- dissociation of adsorbed HCOOH into adsorbed HCOO and H on PF3-precovered Mo(110) (3.6 PF3 per nm²), periodic surface cell of 1.12 square nanometres: harmonic transition-state theory on optB88-vdW//rev-vdW-DF2 (remark: the same calculation in rev-vdW-DF2 missed its lab check on clean surfaces' barriers) log10 of the forward rate constant in s⁻¹ (200 °C) 6.8, log10 of the forward rate constant in s⁻¹ (300 °C) 7.9, log10 of the forward rate constant in s⁻¹ (400 °C) 8.8, log10 of the backward rate constant in s⁻¹ (300 °C, per site at unit coverages) -2.3
- reaction Ir(cod)(Cp)* → Ir(cod)* + (Cp)* on Ir(211) precovered with 7.7 NH per nm², 1.82 nm² cell, cod: 1,5-cyclooctadiene: harmonic transition-state theory on optB88-vdW//rev-vdW-DF2 (remark: the same calculation in rev-vdW-DF2 missed its lab check on clean surfaces' barriers; an adsorbate's ring lies on the surface, and has nearly left its metal; a lower path may have been missed; DFT didn't follow the whole path; may be too fast, as any rise to the separated fragments isn't counted) log10 of the forward rate constant in s⁻¹ (200 °C) -3.5, log10 of the forward rate constant in s⁻¹ (300 °C) -0.4, log10 of the forward rate constant in s⁻¹ (400 °C) 1.7
- reaction Rh(C2H4)2(acac)* → Rh(CH3C(O)CHC(CH2)O)(C2H4)2* + H* on Rh(111) precovered with 6.4 CH3 per nm², 1.57 nm² cell, acac: acetylacetonate: harmonic transition-state theory on rev-vdW-DF2 (remark: this method missed its lab check on clean surfaces' barriers; the barrier may be too high, as the path starts above the reactants' lowest state; may be too fast, as any rise to the separated fragments isn't counted) log10 of the forward rate constant in s⁻¹ (200 °C) 1.5, log10 of the forward rate constant in s⁻¹ (300 °C) 3.0, log10 of the forward rate constant in s⁻¹ (400 °C) 4.2
- the reaction CCC* → C2* + C* on Al-terminated D023-ZrAl3(110): harmonic transition-state theory on rev-vdW-DF2 (remark: this method missed its lab check on barriers; the surface itself rearranges) log10 of the forward rate constant in s⁻¹ (200 °C) -9.4, log10 of the forward rate constant in s⁻¹ (300 °C) -5.4, log10 of the forward rate constant in s⁻¹ (400 °C) -2.6, log10 of the backward rate constant in s⁻¹ (300 °C, per site at unit coverages) 6.0
- step HCOOH* → CHOH* + O* on DMBD-precovered Ru(10-15) (1.2 DMBD/nm²), 1.69 nm² cell, dmbd: 2,3-dimethylbutadiene: harmonic transition-state theory on r2SCAN+rVV10//rev-vdW-DF2 (remark: the same calculation in rev-vdW-DF2 missed its lab check on clean surfaces' barriers; an adsorbed state may be short-lived) log10 of the forward rate constant in s⁻¹ (200 °C) 4.4, log10 of the forward rate constant in s⁻¹ (300 °C) 5.9, log10 of the forward rate constant in s⁻¹ (400 °C) 7.0
- the reaction CH2C(O)CHC(CH2)O* → CH2C(O)CHC(CH)O* + H* on Al/Ru-terminated RuAl(110): harmonic transition-state theory on RPBE//rev-vdW-DF2 log10 of the forward rate constant in s⁻¹ (200 °C) 12.1, log10 of the forward rate constant in s⁻¹ (300 °C) 12.3, log10 of the forward rate constant in s⁻¹ (400 °C) 12.4, log10 of the backward rate constant in s⁻¹ (300 °C, per site at unit coverages) 8.8
- transfer of CH3CH(CH2)CH3 from adsorbed Al(CH3CH(CH2)CH3)Cl to the Al-terminated NiAl(100) surface leaving adsorbed AlCl: harmonic transition-state theory on r2SCAN+rVV10//rev-vdW-DF2 (remark: the same calculation in rev-vdW-DF2 missed its lab check on barriers; the saddle has no imaginary mode on a rigid slab; the barrier may be too low, as DFT didn't follow the whole path) log10 of the forward rate constant in s⁻¹ (200 °C) 9.8, log10 of the forward rate constant in s⁻¹ (300 °C) 10.2, log10 of the forward rate constant in s⁻¹ (400 °C) 10.5, log10 of the backward rate constant in s⁻¹ (300 °C, per site at unit coverages) 4.8